Simulation summary

electron-attachment-induced CF3 loss from gas-phase Al(CF3)2 giving Al(CF3)⁻ by B2GP-PLYP-D3(BJ)//ωB97X-D3(BJ) (remark: not checked against measurements) => thermochemical reaction threshold ΔE(0 K) 0.96 eV
the aqueous equilibrium [Ti(H2O)6]³⁺ ⇌ [Ti(OH)(H2O)5]²⁺ + H⁺ by ωB97M-V/SMD//B3LYP-D4 with no outer waters and a literature proton hydration energy (remark: this method missed its lab check; the method's mean absolute error on like measurements is 4.1 log units) => dissociation constant (pKa, 25 °C) -7.2, ΔG°_rxn(25 °C) -41.3 kJ mol⁻¹
zinc blende Si0.5Ge0.5, V_Ge-F_i pair, ordered compound, not a random alloy, M_tot(q = +1) = 0 μB, M_tot(q = 0) = 1 μB by HSE (remark: the same atoms are lower as another defect; one charge is never the lowest (negative U); other motions may carry the capture; such barriers missed their lab check, and real ones can be far lower) => Marcus barrier for electron capture in charge state +1 0.93 eV
the reaction HCOOH* → HCOO* + H* on Ru(0001) precovered with 1.3 PhEt per nm², 1.59 nm² cell, PhEt: ethylbenzene by harmonic transition-state theory on RPBE//rev-vdW-DF2 => 200 °C forward rate constant, log10(k/s⁻¹) 10.9, 300 °C forward rate constant, log10(k/s⁻¹) 11.3, 400 °C forward rate constant, log10(k/s⁻¹) 11.6, 300 °C reverse rate constant per site at unit coverages, log10(k/s⁻¹) 2.9
gaseous trifluoroacetylacetone (enol) (Htfac), C atom (bonded to 3 H and C), free molecule by RPBE ΔSCF on r2SCAN+rVV10 geometries => C 1s binding energy (referenced to the vacuum level, calibrated to one measured line) 291.60 eV, C 1s CLS relative to C coordinated to 4 H in an isolated CH4 molecule 0.76 eV
gaseous ZrCpBr2, name: dibromo(cyclopentadienyl)zirconium by r2SCAN-D4//ωB97X-D3(BJ) (remark: not checked against measurements) => vertical ionization potential 6.88 eV, adiabatic IP 6.84 eV, vertical first electron affinity 0.82 eV
In-Ga-Zn oxide (amorphous, 1:4:1 metal atomic ratio), In atom (neighbours O at 2.10, 2.14, 2.18, 2.19 and 2.28 Å; nearest metal Ga at 2.97 Å; 5.08 Å from the defect) at an O vacancy (charge +1; the missing O was bonded to 1 In and 2 Ga; nearest metals In at 1.6 Å, Ga at 2.6 Å, Ga at 3.1 Å, Zn at 3.3 Å and Ga at 3.4 Å) by LAK on r2SCAN geometries (remark: a learned potential made the glass; this form is never the stable one in HSE06) => s contribution to the local spin moment in the PAW sphere 0.002 electrons, p component of the local spin magnetization in the PAW sphere 0.000 electrons, on-site d spin population (PAW sphere) 0.000 electrons
the asymmetric 93° grain boundary (-1 -1 0)/(1 4 -3) in FeB-type TiSi by r²SCAN (remark: a lower structure may exist) => excess volume per unit interface area 0.16 Å, minimum Si-Si internuclear distance 2.27 Å, shortest Si–Ti interatomic distance 2.38 Å, minimum Ti-Ti internuclear distance 2.62 Å
CNH adsorbed on N/Ti-terminated TiN(100) by optB88-vdW//rev-vdW-DF2 (remark: the same calculation in rev-vdW-DF2 missed its lab check) => formation energy taking CH4(g), NH3(g) and H2(g) as reference states 2.72 eV
hydrogen interstitial (H_i) in low-density amorphous InGaZnO4, density 5.53 g/cc, q = -1, H–Zn = 1.66 Å, H–In = 1.87 Å, nearest O at 2.50 Å from H by r²SCAN (remark: a learned potential made the glass; this method's wavenumbers just missed their lab check) => largest harmonic wavenumber of the hydrogen vibrations 1591 1/cm, Bader charge on H -0.40 e
all-amorphous Y2O3-on-SiO2 stack, Y atom (bonded to 6 O at 2.13 to 2.67 Å; 0.5 Å into the amorphous Y2O3 from the interface) in a stack by r2SCAN ΔSCF on HSE06 geometries (remark: atoms' shifts narrowly missed their lab check; one small model of the interface) => Y 3d binding energy shift relative to the average inside the amorphous Y2O3 0.94 eV
H-passivated Si(100)-2×1 with each dimer atom bonded to one H, reaction Si-H* + SiMe3(NMe2) → Si-NMe2* + SiHMe3 (SiMe3(NMe2) = (dimethylamino)trimethylsilane), 10 Pa gas pressure, 1.18 nm² cell by transition-state theory on optB88-vdW//r2SCAN+rVV10 (remark: r2SCAN+rVV10 missed its lab check on sticking probabilities; with estimated vibrations) => base-10 logarithm of the unimolecular rate constant from the adsorbed state in s⁻¹ at 250 °C -3.8